Computed values

RPBE ΔSCF on r²SCAN+rVV10 geometries run on bare Co(0001), surface Co atom (bonded to 9 Co, and to O of the adsorbate; 0.1 Å above the adsorbate-free surface's top heavy atom; one of 2 alike) beside intact adsorbed MeCHO, coverage 1.19 per nm² (remark: about the mean of a spin-split line) finished: Co 2p3/2 chemical shift referenced to the substrate's own Co 2p3/2 line = -0.15 eV
rev-vdW-DF2 run on the reaction H2* + F* → HF* + H* on Si-terminated C49-TiSi2(021) (axes a < c < b) finished: stretched H–H distance of the dissociating bond in the transition state = 0.85 Å, TS H···F distance (bond formation) = 1.43 Å, imaginary frequency of the transition state (magnitude, rigid slab) = 451 cm⁻¹, net charge on the adsorbate at the saddle point (Bader partitioning) = -0.72 e, change in forward activation energy on including zero-point energy = 0.06 eV
scalar-relativistic PBE0 run on two-atom system of uncharged S and Ti in free space, head-on approach along the lowest potential curve found, at the stated c.m. energy (remark: not checked against measurements) finished: internuclear separation at closest approach for E = 1 eV = 1.577 Å, internuclear separation at closest approach for E = 3 eV = 1.522 Å, internuclear separation at closest approach for E = 10 eV = 1.388 Å, internuclear separation at closest approach for E = 30 eV = 1.186 Å, internuclear separation at closest approach for E = 100 eV = 0.925 Å, internuclear separation at closest approach for E = 300 eV = 0.699 Å
HISS run on GaN (gallium mononitride), substitutional silver impurity at the gallium site, total magnetic moment 1 μB for q = -1 and 0 μB for q = -2, metastable configuration at q = -1 (remark: such values missed their lab check) finished: E_rel (q = -1, from the q = -2 geometry) = 0.50 eV, Huang-Rhys parameter for charge state -1, from the relaxed geometry of charge state -2 = 8.9, effective phonon frequency ħΩ for charge state -1 in the -1/-2 configuration coordinate diagram = 48 meV, E_rel (q = -2, from the q = -1 geometry) = 0.52 eV, Huang-Rhys parameter for charge state -2, from the relaxed geometry of charge state -1 = 9.2, effective phonon frequency ħΩ for charge state -2 in the -1/-2 configuration coordinate diagram = 49 meV
DD-r²SCAN + one-dimensional multiphonon theory with HSE06 coupling run on InP (indium monophosphide), indium-site vacancy, spin magnetic moments of 1 and 0 μB in charge states -2 and -3, respectively (remark: the carrier changes its orbital on the way; such values missed their lab check badly, and real capture can be far faster) finished: electron capture cross section by direct multiphonon emission at 300 K for the defect in charge state -2 = 1.3e-17 cm²
r²SCAN ΔSCF on r²SCAN+rVV10 geometries run on pristine surface of amorphous InGaZnO4, O atom (bonded to C and Si, and to Ga of the surface) of intact adsorbed Si(OEt)4, surface coverage 0.86 nm⁻² (remark: its lab check passed, but had no case like this; one small patch, and a learned potential made the glass; at best metastable, as a reacted form is lower) finished: O 1s core-electron binding energy (CEBE) from the adsorbate-free substrate's vacuum level on a scale anchored to one measured line = 537.58 eV, O 1s chemical shift referenced to the substrate's own O 1s line = 1.54 eV, O 1s BE shift from the substrate line (initial-state part only) = 0.66 eV, O 1s core-level shift from the substrate line (final-state part only) = 0.88 eV
r²SCAN+rVV10 run on AlCl3 adsorbed on low-cristobalite SiO2(101) with a surface NH2 density of 4.9 nm⁻², molecular adsorption, coverage 0.61 nm⁻² (remark: not checked against measurements; the surface is metastable, as it has a lower form) finished: E_ad referenced to 0.5 Al2Cl6 = -1.62 eV
ωB97M-V//ωB97X-D3(BJ) run on gas-phase dissociation Zr(MeCp)Me⁻ → Zr(MeCp)⁻ + CH3 (remark: not checked against measurements; a ground state's spin is unsure; spin-contaminated) finished: ΔE of dissociation at 0 K = 2.83 eV
HSE06-D3(BJ)//r²SCAN+rVV10 run on crystalline YF3 (Pnma), etch reaction YF3(s) + 3 HNMe2(g) → Y(NMe2)3(g) + 3 HF(g) (remark: only r2SCAN+rVV10 has a lab check's verdict) finished: overall reaction energy, normalised to the number of atoms removed = 8.69 eV
transition-state theory on r²SCAN+rVV10 run on bare Ru(0001) slab, reaction EtSH → C2H5S* + H* (EtSH = ethanethiol), supercell area 1.01 nm², p_gas = 10 Pa (remark: this method missed its lab check on sticking probabilities) finished: log10(ν / s⁻¹) of the reaction out of the adsorbed state at 250 °C = 12.5, log k (base 10, k in s⁻¹) for the surface reaction from the adsorbed state at 250 °C = 11.1
r²SCAN+rVV10 run on amorphous Si3N4 with 4.3 NH2 and 4.3 NH per nm², reaction NMe3 → C3H9N* (in which the surface's N-Si bond parts; NMe3 = trimethylamine), 1.16 nm² cell (remark: one patch of a glass that a learned potential made; the slab has a lower form) finished: atoms-in-molecules (AIM) charge of the reacting Si atom at the transition state = 3.12 e
a mean-field microkinetic model on optB88-vdW//rev-vdW-DF2 (worse than guessing on published processes) run on thermal ALD of Ir on Ir(111) from IrCl3, then B2H6, doses: 10 Pa for 2 s then 100 Pa for 10 s, with 5 s purges (remark: this model missed its lab check; saturation is unsure, as dense layers rebuild the surface; unlimited, CVD-like growth from an endless supply of gas) finished: net per-cycle Ir growth at 300 °C = 44 atoms/nm², net per-cycle Ir growth at 400 °C = 1500 atoms/nm²